{"compound": "gas-phase dissociative ionization e⁻ + AlH(NHMe) → Al(NHMe) + H⁺ + 2 e⁻", "method": "PBE0-D3(BJ)//ωB97X-D3(BJ)", "remark": "not checked against measurements", "reaction threshold energy from thermochemistry at 0 K [eV]": 15.46}
{"compound": "gas-phase dissociative ionization e⁻ + MoCpMe2 → MoCpMe + CH3⁺ + 2 e⁻", "method": "B2GP-PLYP-D3(BJ)//ωB97X-D3(BJ)", "remark": "not checked against measurements; a ground state's spin is unsure", "reaction threshold energy from thermochemistry at 0 K [eV]": 12.01}
{"compound": "ion-pair production in the gas phase (e + MoF2Cl4 → MoF2Cl3⁺ + Cl⁻ + e)", "method": "ωB97M-V//ωB97X-D3(BJ)", "remark": "not checked against measurements", "reaction threshold energy from thermochemistry at 0 K [eV]": 7.13}
{"compound": "electron-induced loss of a singly charged fluorine cation from gas-phase BFI leaving neutral BI and 2 free electrons", "method": "B2GP-PLYP-D3(BJ)//ωB97X-D3(BJ)", "remark": "not checked against measurements", "reaction threshold energy from thermochemistry at 0 K [eV]": 23.10}
{"compound": "reaction NCl2Br(g) + e⁻ → NClBr⁻(g, weakly bound fragment complex) + Cl(g)", "method": "CCSD(T)//ωB97X-D3(BJ)", "remark": "not checked against measurements", "reaction threshold energy from thermochemistry at 0 K [eV]": -0.75}
{"compound": "the gas-phase dissociative ionization e⁻ + WO2H → W(O)H⁺ + O + 2 e⁻", "method": "B2GP-PLYP-D3(BJ)//ωB97X-D3(BJ)", "remark": "not checked against measurements", "reaction threshold energy from thermochemistry at 0 K [eV]": 15.32}
{"compound": "gas-phase DEA reaction CF3CH=CHF + e⁻ → CF3CCHF + H⁻", "system": "parent molecule: (E)-1,3,3,3-tetrafluoropropene", "method": "ωB97M-V//ωB97X-D3(BJ)", "remark": "not checked against measurements", "reaction threshold energy from thermochemistry at 0 K [eV]": 4.25}
{"compound": "gas-phase dissociative ionization e⁻ + BH2(NMe2) → BH(NMe2) + H⁺ + 2 e⁻", "method": "r2SCAN-D4//ωB97X-D3(BJ)", "remark": "not checked against measurements", "reaction threshold energy from thermochemistry at 0 K [eV]": 17.90}
{"compound": "dissociative ionization of gaseous Pt(C2H4)(CO)2 to Pt(CO)2⁺ + C2H4 + 2e⁻ by electron impact", "method": "r2SCAN-D4//ωB97X-D3(BJ)", "remark": "not checked against measurements", "reaction threshold energy from thermochemistry at 0 K [eV]": 10.56}
{"compound": "the gas-phase dissociative electron attachment e⁻ + CF3CH2OH → CF3CH2⁻ + OH", "system": "parent molecule: 2,2,2-trifluoroethanol", "method": "B2GP-PLYP-D3(BJ)//ωB97X-D3(BJ)", "remark": "not checked against measurements", "reaction threshold energy from thermochemistry at 0 K [eV]": 2.55}
{"compound": "electron-attachment-induced fragmentation of vapor-phase InH(OH)2 into In(OH)2⁻ and neutral H", "method": "r2SCAN-D4//ωB97X-D3(BJ)", "remark": "not checked against measurements", "reaction threshold energy from thermochemistry at 0 K [eV]": 0.47}
{"compound": "the gas-phase dissociative electron attachment e⁻ + MgEt(NH2) → MgEt⁻ + NH2", "method": "r2SCAN-D4//ωB97X-D3(BJ)", "remark": "not checked against measurements", "reaction threshold energy from thermochemistry at 0 K [eV]": 2.58}
{"compound": "gas-phase dipolar dissociation e⁻ + Mo(O2CH) → Mo⁺ + O2CH⁻ + e⁻", "method": "ωB97M-V//ωB97X-D3(BJ)", "remark": "not checked against measurements", "reaction threshold energy from thermochemistry at 0 K [eV]": 7.21}
{"compound": "the gas-phase dissociative ionization e⁻ + GaCp → Ga⁺ + Cp + 2 e⁻", "method": "B2GP-PLYP-D3(BJ)//ωB97X-D3(BJ)", "remark": "not checked against measurements", "reaction threshold energy from thermochemistry at 0 K [eV]": 9.68}
{"compound": "ionizing electron–SiF2(OH)2 collision producing SiF2(OH) + OH⁺ + 2e in the gas phase", "method": "PBE0-D3(BJ)//ωB97X-D3(BJ)", "remark": "not checked against measurements", "reaction threshold energy from thermochemistry at 0 K [eV]": 18.63}
{"compound": "electron-induced loss of a singly charged chlorine cation from gas-phase Si2Cl6 leaving neutral Si(SiCl3)Cl2 and 2 free electrons", "method": "PBE0-D3(BJ)//ωB97X-D3(BJ)", "remark": "not checked against measurements", "reaction threshold energy from thermochemistry at 0 K [eV]": 17.46}
{"compound": "electron-attachment-induced fragmentation of vapor-phase CFBrI into CFI⁻ and neutral Br", "method": "r2SCAN-D4//ωB97X-D3(BJ)", "remark": "not checked against measurements", "reaction threshold energy from thermochemistry at 0 K [eV]": 0.53}
{"compound": "gas-phase dissociative electron attachment e⁻ + Ta(NMe2)4 → Ta(NMe2)3⁻ + NMe2", "method": "B2GP-PLYP-D3(BJ)//ωB97X-D3(BJ)", "remark": "not checked against measurements; spin-contaminated; an electronic state is unsure", "reaction threshold energy from thermochemistry at 0 K [eV]": 4.05}
{"compound": "dissociative ionization of gaseous ZnH(NH2) to ZnH⁺ + NH2 + 2e⁻ by electron impact", "method": "B2GP-PLYP-D3(BJ)//ωB97X-D3(BJ)", "remark": "not checked against measurements", "reaction threshold energy from thermochemistry at 0 K [eV]": 11.47}
{"compound": "ion-pair process e⁻ + Ru(CO)(PH3) → [Ru(PH3)]⁻ + [CO]⁺ + e⁻ (gas phase)", "method": "CCSD(T)//ωB97X-D3(BJ)", "remark": "not checked against measurements; a ground state's spin is unsure", "reaction threshold energy from thermochemistry at 0 K [eV]": 15.32}
{"compound": "ion-pair process e⁻ + Ir(SiH3)(CO)4 → [Ir(CO)4]⁻ + [SiH3]⁺ + e⁻ (gas phase)", "method": "ωB97M-V//ωB97X-D3(BJ)", "remark": "not checked against measurements", "reaction threshold energy from thermochemistry at 0 K [eV]": 8.19}
{"compound": "ion-pair production in the gas phase (e + IrHCl2 → IrHCl⁺ + Cl⁻ + e)", "method": "CCSD(T)//ωB97X-D3(BJ)", "remark": "not checked against measurements", "reaction threshold energy from thermochemistry at 0 K [eV]": 9.29}
{"compound": "the gas-phase ion-pair formation e⁻ + TiCl3(NCO) → TiCl2(NCO)⁺ + Cl⁻ + e⁻", "method": "B2GP-PLYP-D3(BJ)//ωB97X-D3(BJ)", "remark": "not checked against measurements", "reaction threshold energy from thermochemistry at 0 K [eV]": 9.04}
{"compound": "dissociative electron capture by gaseous SiCl2(NCO) to form the SiCl2⁻ anion and neutral NCO", "method": "ωB97M-V//ωB97X-D3(BJ)", "remark": "not checked against measurements", "reaction threshold energy from thermochemistry at 0 K [eV]": 1.91}